Computed values

crystal  space group  case  theory  remark  result
zb-Al₀.₆₇Sc₀.₃₃N:Ca,Ti with Ca on 2.08% and Ti on 2.08% of cation sites  -  stress-free, one quasi-random Al30Sc16TiCaN48 cell  r2SCAN+rVV10  the same calculation in HSE06 missed its lab check  calculated bandgap energy (counting any defect levels) 2.7 eV
wurtzite BeO  P63mc  B on O's site, charge -3, no free-carrier scattering, 1e20 defects/cm³, averaged over directions  PBEsol (partly with r2SCAN force constants) + T-matrix and Boltzmann transport  the same calculation in r2SCAN missed its lab check on dopants that give free carriers; the defect's scattering is probably a little low  phonon thermal conductivity at room temperature with defect-induced force-constant changes but no mass difference 142 W m⁻¹ K⁻¹
zinc-blende GaAs  F-43m  Sb on Ga's site, net spin 0 μB at charge +2 and 1 μB at charge +1  r2SCAN  this method missed its lab check  trap level Et − Ev (+/2+) 0.49 eV; trap depth Ec − Et (+/2+) 0.47 eV
wurtzite gallium nitride  -  substitutional Ca on the Ga site adjacent to substitutional Zn on the Ga site, charge -1, spin 1/2, about Cs symmetry, nucleus: N with 4 Ga at 1.93 to 1.96 Å, 2.9 Å from the atom with the most spin, mean of 2 alike  PBEsol on HSE06 geometries  -  ¹⁴N Fermi contact hyperfine constant 2.00 MHz; dipolar hyperfine coupling T of ¹⁴N (A∥ = A_iso + 2T) 2.46 MHz; e²Qq/h (¹⁴N) 0.26 MHz; N↑ − N↓ in the atom's Voronoi cell 0.045 electrons
C  Fd-3m  As on C's site next to Be on C's site, charge 0, spin 1/2, about C3v symmetry, nucleus: As with 3 C at 1.80 Å and 1 Be at 1.89 Å, part of the defect and with the most spin  DD-PBE0 on HSE06 geometries  -  quadrupole coupling constant e²qQ/h of ⁷⁵As -74.7 MHz; N↑ − N↓ in the atom's Voronoi cell 0.222 electrons
reaction CoCp2* → Co(cyclo[CCHCHCHCH])(Cp)* + H* on Co/Si-terminated CoSi(100) precovered with 5.1 CH3 per nm²  -  1.56 nm² cell  r2SCAN+rVV10//rev-vdW-DF2  the same calculation in rev-vdW-DF2 missed its lab check on clean surfaces' barriers; the slab's lower magnetic state isn't used  forward barrier Ea,fwd, referenced to the adsorbed reactant 0.06 eV; ΔΔE_TS (covered − clean, each vs. gas phase) 0.66 eV
pristine (101̄0)-oriented slab of wurtzite-phase ZnO  -  surface Zn atom (bonded to 3 O, and to C of the adsorbate; 0.2 Å above the adsorbate-free surface's top heavy atom) beside the adsorbed product of the step ZnEt2 → ZnEt* + Et*, coverage 0.75 per nm²  r2SCAN+rVV10  the product may have lower forms  smallest bonded Zn–O distance 2.01 Å; distance from Zn to its farthest bonded O neighbor 2.10 Å; bond length between surface Zn and adsorbate C 1.98 Å
HZO  Pc  substitutional La on the Hf site adjacent to substitutional Sc on the Hf site, polar orthorhombic phase, Hf and Zr in alternate (001) planes, charge -1, spin 1/2, about C1 symmetry, nucleus: O with 1 O at 2.08 Å, 2 Zr at 2.17 to 2.29 Å, 1 Hf at 2.20 Å and 1 Sc at 2.31 Å, 2.08 Å from the atom with the most spin  HSE06  this charge is never the stable one  ¹⁷O Fermi contact term -82.2 MHz; ¹⁷O anisotropic hfi parameter (A∥ − a)/2 -65.4 MHz; CQ(¹⁷O) -6.45 MHz; asymmetry parameter η 0.26; N↑ − N↓ in the atom's Voronoi cell 0.402 electrons; atomic s spin population ρs (PAW sphere) 0.013 electrons
CF₂(ads) on clean Cu(110)  -  coverage 0.93 per nm², intact  r2SCAN+rVV10  -  surface deformation energy 0.07 eV; distortion energy of the adsorbate, E_dist,ads 0.06 eV; interaction energy of the deformed adsorbate and surface -2.16 eV; nonlocal dispersion contribution to the adsorption energy -0.18 eV; ΔE_ZPE on adsorption 0.05 eV; ω_max of the adsorbate (harmonic) 1082 cm⁻¹
substitutional H on an O site in amorphous indium hafnium oxide (In/Hf = 5/1)  -  mean over sites  HISS  a learned potential made the glass; not checked against measurements; leaves out levels buried in the valence band, so may be too shallow; some of its traps are shallow in r2SCAN, and may ionise in a larger cell  occupied Kohn–Sham defect level relative to the CBM, q = -1 -1.17 eV
Ge(111):H (1 H per top Ge)  -  etch step (*Ge)SiBr3 + HF(g) → *GeH + SiBr3F(g) (HF breaking the last Si-Ge back bond), 1.25 nm² cell  HSE06-D3(BJ)//r2SCAN+rVV10  its k-points omit Γ, so the gap may be too wide  calculated band gap of the thin slab before the reaction step, including surface states 1.82 eV; vacuum-referenced highest occupied eigenvalue of the slab prior to the step -5.15 eV; position of the slab's lowest empty level prior to reaction, with the vacuum level set to zero -3.33 eV; calculated gap between the highest occupied and lowest unoccupied levels of the thin slab at the TS, including surface states 1.83 eV; calculated thin-slab E_gap incl. surface states after reaction and desorption of any volatile product 1.82 eV; highest occupied orbital energy ε_HOMO of the slab relative to E_vac (post-step, any volatile product removed) -4.87 eV
(101̄0) face of AlN whose topmost Al atoms each carry one OH and whose topmost N atoms each carry one H  -  band of the torsion of OH bonded to Al (one mode per cell) at the reacting site after the step O-H* + SiMe3(NMe2) → O-SiMe3* + HNMe2, 0.9 nm² cell  r2SCAN+rVV10  not checked against measurements; the product may have lower forms; less sure, as it couples to atoms that were held  integrated IR absorption intensity per cell, polarised along the surface normal 8.1 km/mol
β-Si₃N₄(0001) with OH at 6.0 × 10¹⁴ cm⁻² and NH at 6.0 × 10¹⁴ cm⁻²  -  ordered monolayer of the aminosilane C15H33NSi (O-H* + R-SiMe2(NMe2) → O-SiMe2R* + HNMe2, R = undec-10-enyl), 2 molecules per nm², 1 per cell  optB88-vdW on rev-vdW-DF2 geometries  this kind of calculation missed its lab check; such changes were mostly too negative  WF shift vs. uncoated substrate (flat-band vacuum-level step) -0.99 eV
amorphous In-Zn mixed oxide with a molar In-to-Zn ratio of 2:1  -  O atom (bonded to 3 In; 3.03 Å from the defect) at an O vacancy (charge +2; the missing O was bonded to 2 In and 1 Zn; nearest metals In at 2.1 Å, Zn at 2.4 Å, In at 3.0 Å, Zn at 3.0 Å and In at 3.2 Å)  LAK on r2SCAN geometries  such values missed their lab check; a learned potential made the glass; includes a lasting rearrangement of the glass  ¹⁷O quadrupolar coupling constant C_Q 4.20 MHz
amorphous In-Ga mixed oxide with a molar In-to-Ga ratio of 1:1  -  Ga atom (with a share of the trapped electrons; neighbours O at 1.87, 1.95 and 1.96 Å; nearest metal In at 3.06 Å; 1.57 Å from the defect) at an O vacancy (charge 0; the missing O was bonded to 3 In and 1 Ga; nearest metals Ga at 1.6 Å, In at 2.1 Å, In at 2.3 Å, In at 2.6 Å and In at 3.2 Å)  r2SCAN  such values missed their lab check; a learned potential made the glass; the sign means little, as η is near 1  ⁷¹Ga C_Q 11.2 MHz; electric field gradient asymmetry parameter 0.90
amorphous In-Ga mixed oxide with a molar In-to-Ga ratio of 1:5  -  O atom (bonded to 3 Ga at 1.85 to 1.99 Å), defect-free, quenched sample 5  r2SCAN with semicore states  such values missed their lab check; a learned potential made the glass  ¹⁷O quadrupolar coupling constant C_Q 5.58 MHz